Calculated properties

bobierrite (Mg3(PO4)2·8H2O)
functional: r2SCAN+rVV10
computed smallest direct gap: 5.68 eV